Calculated properties

Q: What does optB88-vdW//rev-vdW-DF2 give for the surface reaction MoOCl₄(ads) + Si(CH₃)₃(ads) → MoOCl₃(ads) + SiCl(CH₃)₃(ads) on Mo(110) (remark: the same calculation in rev-vdW-DF2 missed its lab check; the barrier may be far too high, as the path may not begin at the reactant's lowest pose; only an estimate, as no saddle converged)?
A: The activation energy relative to the separately adsorbed reactants is 2.12 eV.

Q: What does RPBE//rev-vdW-DF2 give for the reaction RuO(OH)* + H* → RuO* + H₂O* on the Ru(0001) surface (remark: the saddle is only one stage's, and another may be higher; DFT didn't follow the whole path; the saddle is mainly another motion than the bond's breaking)?
A: The activation energy relative to the separately adsorbed reactants is 1.04 eV.

Task: estimate the r2SCAN+rVV10//rev-vdW-DF2 result for the Langmuir–Hinshelwood step cyclo[CCCH₂CH₂CCH(O)CH₂CH₂](a) + O(a) → cyclo[CCCH₂CH₂CH(O)CCHCH₂](a) + OH(a) over Ir(211) (remark: the same calculation in rev-vdW-DF2 missed its lab check).
Answer: activation energy relative to the separately adsorbed reactants 1.77 eV

Q: What does r2SCAN+rVV10//rev-vdW-DF2 give for the reaction Rh(CH2CHCHCH2)(Cp)* + O* → Rh(Cp)* + CH2CHCHCH2O* on Rh(111) (remark: the same calculation in rev-vdW-DF2 missed its lab check; DFT didn't follow the whole path; the slab's lower magnetic state isn't used)?
A: The activation energy relative to the separately adsorbed reactants is 2.27 eV.